Calculated properties

compound, space group, system, functional, remark, result, lab value
Ta3Ni4Cu, Pmmm, -, r2SCAN, -, cell volume per atom 13.3 Å^3/atom, -
NbS, No. 187, "ε = +1.5% along [1-100], all other strain components zero", HISS, -, D(E) averaged from about 0.2 eV below to about 0.2 eV above E_F 0.513 states/eV per atom; average electron speed at the Fermi level 7.083 10⁵ m/s; E_strained − E_unstrained 3.413 meV per atom; tension-positive uniaxial stress 4.758 GPa, -
Co4AgAl5, No. 123, -, optB88-vdW, -, theoretical E_g 0.00 eV, -
K2Li3Br5, C2/m, -, r2SCAN, -, ΔE_f -1.94 eV per atom, -
TiPdSi2, P4/mmm, +1% biaxial strain in the (001) plane, r2SCAN, -, lattice constant a 4.020 Å; unit-cell edge length c 3.509 Å; density 6.163 g/cm3; average distance from each atom to its closest neighbor 2.668 Å; d_min(Ti–first shell) 2.668 Å; longest Ti bond length in the first coordination shell 2.842 Å, -
Mo2N, No. 136, -, HSE06, doubtful: it includes the strain energy of another functional's geometry, ΔE_f -0.16 eV per atom, Mo2N (phase not stated): formation enthalpy = -19.5 kcal/mol (298 K)
W4Ta3Mo9, No. 221, under biaxial strain of +0.8% in the (110) plane, PET-OMAD-S (machine-learned potential), -, cell volume per atom 15.9 Å^3/atom, -
W5Co, No. 65, -2.25% strain applied along the [100] axis, HSE06, -, net magnetic moment μ 0.42 μB per atom, -